First-principles data

| Compound | System | Theory | Remark | Result |
|---|---|---|---|---|
| F-43m BAs containing 5.7×10²⁰ cm⁻³ of C_B defects (1.56% of B sites) | regularly spaced neutral dopants, constrained to the pristine r2SCAN cell, no SO coupling | HSE06 on r2SCAN geometries | this method missed its lab check | optical effective mass (undoped host with as many electrons in rigid bands) 0.325 m_e; unscreened plasma energy (undoped host with as many electrons in rigid bands) 1.56 eV |
| F-43m GaP containing 3.9×10²⁰ cm⁻³ of S_P defects (1.56% of P sites) | regularly spaced neutral dopants, constrained to the pristine r2SCAN cell, no SO coupling | TASK on r2SCAN geometries | the same calculation in HSE06 missed its lab check; the sampled k-points may miss some valleys | optical effective mass (undoped host with as many electrons in jellium) 0.359 m_e; unscreened plasma energy (undoped host with as many electrons in jellium) 1.22 eV |
| MoSe2 (2H polytype, P63/mmc) containing 6.7×10²⁰ V atoms per cm³ on 4.17% of its Mo lattice sites | bulk layered structure, periodically repeated neutral impurities, r2SCAN+rVV10 lattice of the pure host, spin-orbit coupling not included | LAK on r2SCAN+rVV10 geometries | the same calculation in HSE06 missed its lab check; the sampled k-points may miss some valleys | optical effective mass (undoped host with as many holes in jellium) 0.993 m_e; unscreened plasma energy (undoped host with as many holes in jellium) 0.967 eV |
| crystalline AlAs (F-43m) containing 6.25 Si_As impurities per hundred As sites (1.4×10²¹ cm⁻³) | regularly spaced neutral dopants, constrained to the pristine r2SCAN cell, no SO coupling | LAK on r2SCAN geometries | the same calculation in HSE06 missed its lab check | optical effective mass (undoped host with as many holes in rigid bands) 0.593 m_e; unscreened plasma energy (undoped host with as many holes in rigid bands) 1.78 eV |
| α-Ga2O3 (R-3c) with Ta on 6.25% of the Ga sites (2.6×10²¹ cm⁻³) | periodic array of neutral dopants, at the undoped r2SCAN lattice, no spin-orbit coupling | LAK on r2SCAN geometries | the same calculation in HSE06 missed its lab check; dopant states pin the Fermi level, so the carrier count is an estimate | optical effective mass (undoped host with as many electrons in rigid bands) 0.362 m_e; unscreened plasma energy (undoped host with as many electrons in rigid bands) 1.40 eV |
| cubic BN (F-43m) with Be on 1.56% of the B sites (1.3×10²¹ cm⁻³) | periodic array of neutral dopants, at the undoped r2SCAN lattice, no spin-orbit coupling | HSE06 on r2SCAN geometries | this method missed its lab check | optical effective mass (undoped host with as many holes in rigid bands) 0.685 m_e; unscreened plasma energy (undoped host with as many holes in rigid bands) 1.64 eV |
| GaAlAs2 (P-4m2) doped with zinc to 3.4×10²⁰ cm⁻³ (3.12% of the aluminum sites) | non-SOC calculation, ordered alloy host at its undoped r2SCAN lattice constants, periodic neutral impurity array | TASK on r2SCAN geometries | the same calculation in HSE06 missed its lab check | optical effective mass (undoped host with as many holes in rigid bands) 0.464 m_e; unscreened plasma energy (undoped host with as many holes in rigid bands) 1.01 eV |
| crystalline GaP (F-43m) containing 6.25 Se_P impurities per hundred P sites (1.5×10²¹ cm⁻³) | regularly spaced neutral dopants, constrained to the pristine r2SCAN cell, no SO coupling | LAK on r2SCAN geometries | the same calculation in HSE06 missed its lab check | optical effective mass (undoped host with as many electrons in rigid bands) 0.431 m_e; unscreened plasma energy (undoped host with as many electrons in rigid bands) 2.22 eV |
| 2H-MoTe2 (P63/mmc) with Br on 1.56% of the Te sites (4.1×10²⁰ cm⁻³) | bulk layered crystal, periodic array of neutral dopants, at the undoped r2SCAN+rVV10 lattice, site symmetry 3m, no spin-orbit coupling | r2SCAN on r2SCAN+rVV10 geometries | the same calculation in HSE06 missed its lab check; another form is close in energy, and other methods may prefer it; the sampled k-points may miss some valleys | optical effective mass (undoped host with as many electrons in jellium) 0.583 m_e; unscreened plasma energy (undoped host with as many electrons in jellium) 0.979 eV |
| F-43m GaP containing 7.7×10²⁰ cm⁻³ of Si_Ga defects (3.12% of Ga sites) | regularly spaced neutral dopants, constrained to the pristine r2SCAN cell, no SO coupling | r2SCAN | the same calculation in HSE06 missed its lab check; the sampled k-points may miss some valleys | optical effective mass (undoped host with as many electrons in jellium) 0.419 m_e; unscreened plasma energy (undoped host with as many electrons in jellium) 1.59 eV |
| Si3Ge (P-4m2) doped with bismuth to 3.8×10²⁰ cm⁻³ (1.04% of the silicon sites) | ordered alloy, periodic neutral dopants, site beside 2 Si and 2 Ge, undoped r2SCAN lattice, site symmetry mm2, no SOC | r2SCAN | the same calculation in HSE06 missed its lab check; another form is close in energy, and other methods may prefer it | optical effective mass (undoped host with as many electrons in rigid bands) 0.432 m_e; unscreened plasma energy (undoped host with as many electrons in rigid bands) 1.10 eV |
| Si-doped cubic BN (F-43m) with 6.25% of the B sites substituted (5.3×10²¹ cm⁻³) | regularly spaced neutral dopants, constrained to the pristine r2SCAN cell, no SO coupling | LAK on r2SCAN geometries | the same calculation in HSE06 missed its lab check | optical effective mass (undoped host with as many electrons in rigid bands) 0.487 m_e; unscreened plasma energy (undoped host with as many electrons in rigid bands) 3.88 eV |